Computed values

trigonal NbFe<sub>3</sub>Ba<sub>3</sub>Si<sub>2</sub>O<sub>14</sub> (P321) / r2SCAN+U / bulk modulus 91 GPa
tetragonal AuMn<sub>2</sub> (I4/mmm) / r²SCAN / bulk modulus 112 GPa
trigonal BaC<sub>3</sub>F (P-3m1) / r²SCAN / bulk modulus 118 GPa
trigonal GaGeSe (P-3m1) / r2SCAN+D4 / bulk modulus 37 GPa
chalcopyrite ZnSiSb<sub>2</sub> / r²SCAN / bulk modulus 57 GPa
rhombohedral NbTiC<sub>2</sub> (R-3m) / r²SCAN / bulk modulus 287 GPa
orthorhombic NdAsSe (Pnma) / r2SCAN+rVV10 / bulk modulus 79 GPa
Cu3Au-type Ir<sub>3</sub>Zr / r2SCAN+rVV10 / bulk modulus 299 GPa